Calculated properties

r²SCAN with spin-orbit coupling predicts that Zn2SnSb2 in C2/m, monoclinic has an E_inv (r2SCAN, negative for inverted bands) of 0.20 eV.
r²SCAN with spin-orbit coupling gives GaSbSe in P3m1, trigonal an E_inv (r2SCAN, negative for inverted bands) of -0.05 eV.
r²SCAN with spin-orbit coupling predicts that indium antimonide (InSb) in C2/m, monoclinic has an E_inv (r2SCAN, negative for inverted bands) of -0.55 eV.
r²SCAN with spin-orbit coupling gives BeGe2Sb2 in C2/m an E_inv (r2SCAN, negative for inverted bands) of -0.03 eV.
r²SCAN with spin-orbit coupling predicts that AgGa4GeSb3 in P-43m, cubic has an E_inv (r2SCAN, negative for inverted bands) of -0.76 eV.
r²SCAN with spin-orbit coupling predicts that NaCdAs in Pnma, orthorhombic has an E_inv (r2SCAN, negative for inverted bands) of 0.05 eV.
r²SCAN with spin-orbit coupling predicts that LiBiHg4S3 in P-43m has an E_inv (r2SCAN, negative for inverted bands) of -1.31 eV.
r²SCAN with spin-orbit coupling gives Ba3BiAs in Pnma, orthorhombic an E_inv (r2SCAN, negative for inverted bands) of 0.87 eV.
r²SCAN with spin-orbit coupling predicts that GeSb2Po2Te2 in R-3m, rhombohedral has an E_inv (r2SCAN, negative for inverted bands) of -0.27 eV.
r²SCAN with spin-orbit coupling gives ScNiAs in Pnma, orthorhombic an E_inv (r2SCAN, negative for inverted bands) of -1.13 eV.
r²SCAN with spin-orbit coupling gives KNaHgSn in P21/m an E_inv (r2SCAN, negative for inverted bands) of 0.21 eV.